[GGA-PBEsol] InAl3B2N6 (P3m1): orientationally averaged effective hole mass (harmonic average) = 0.701 m0
[GGA-PBEsol] AlGaYN₃ (Imm2), at 4 GPa: orientationally averaged effective hole mass (harmonic average) = 0.455 m0
[PBE+D3(BJ)] Zn₂Na₂CSe (P4mm): orientationally averaged effective hole mass (harmonic average) = 1.028 m0
[GGA-PBEsol] Ca₂K₃SbO₆ (Fddd), +3.38% shear strain between [001] and [010] (remark: doubtful): orientationally averaged effective hole mass (harmonic average) = 2.658 m0
[GGA-PBE] Pb2TiSnO6 (R3m): orientationally averaged effective hole mass (harmonic average) = 0.856 m0
[GGA-PBE] SnTi₂Pb₃O₉ (Pm) (remark: doubtful): orientationally averaged effective hole mass (harmonic average) = 0.697 m0
[GGA-PBE] MgZn3O4 (Pmm2), -0.8% uniaxial strain along [100] (remark: doubtful): orientationally averaged effective hole mass (harmonic average) = 0.607 m0
[GGA-PBE] HgCdCl₄ (C2/m): orientationally averaged effective hole mass (harmonic average) = 1.271 m0
[GGA-PBEsol] InSc₂Y₃N₆ (Cm): orientationally averaged effective hole mass (harmonic average) = 0.392 m0
[GGA-PBEsol] CaNaP (P6̄2m): orientationally averaged effective hole mass (harmonic average) = 0.438 m0, G_H = 33.24 GPa, Young's modulus (Voigt–Reuss–Hill average) = 80.17 GPa, second-order elastic constant C11 = 85.25 GPa, second-order elastic constant C12 = 24.38 GPa
[r²SCAN] Al₄N₃F₃ (C2), +2% biaxial strain in the (001) plane, other dimensions held: orientationally averaged effective hole mass (harmonic average) = 2.203 m0, strain energy per atom = 8.471 meV per atom, average in-plane stress (σ_xx + σ_yy)/2 (tensile > 0) = 6.921 GPa
[GGA-PBEsol] Ga₄AlP₃As₂ (R3m): orientationally averaged effective hole mass (harmonic average) = 0.167 m0
[GGA-PBEsol] Ga2Al2SnO8 (C2/m), +1% biaxial strain in the (100) plane (remark: doubtful): orientationally averaged effective hole mass (harmonic average) = 3.042 m0
[GGA-PBEsol] Ti5Pt5Ge3Si2 (R3m), +2.4% biaxial strain in the (0001) plane: orientationally averaged effective hole mass (harmonic average) = 0.670 m0, strain energy per atom = 18.29 meV per atom, average in-plane stress (σ_xx + σ_yy)/2 (tensile > 0) = 7.099 GPa
[DFT-LDA] α-quartz GeO2 (P3221) (remark: doubtful): orientationally averaged effective hole mass (harmonic average) = 4.543 m0
[GGA-PBE] MoW₃O₁₂ (Pmm2), +0.8% uniaxial strain along [010] (remark: doubtful): orientationally averaged effective hole mass (harmonic average) = 1.706 m0
[GGA-PBE] M'-LuTaO4 (P2/c), +2% uniaxial strain along [010]: orientationally averaged effective hole mass (harmonic average) = 2.480 m0
[DFT-LDA] NbHf₂IrO₈ (Cmm2): orientationally averaged effective hole mass (harmonic average) = 1.373 m0
[r²SCAN] Ba₂MgTeO₆ (Fm3̄m), on the lattice of MgPb2TeO6 (remark: doubtful): orientationally averaged effective hole mass (harmonic average) = 1.237 m0
[PBE+D3(BJ)] Ga₃InSe₃S (P3m1): orientationally averaged effective hole mass (harmonic average) = 0.233 m0
[GGA-PBEsol] copper diphosphide (P2₁/c), +1.6% uniaxial strain along [010] (remark: doubtful): orientationally averaged effective hole mass (harmonic average) = 0.412 m0
[GGA-PBEsol] SnSSe (C2) (remark: doubtful): orientationally averaged effective hole mass (harmonic average) = 0.685 m0
[r2SCAN+D3(BJ)] Sc2InN3 (P-3m1), +1% biaxial strain in the (10-10) plane: orientationally averaged effective hole mass (harmonic average) = 0.438 m0
[TPSS] BaPbHf2O6 (P4/mmm) (remark: doubtful): orientationally averaged effective hole mass (harmonic average) = 1.520 m0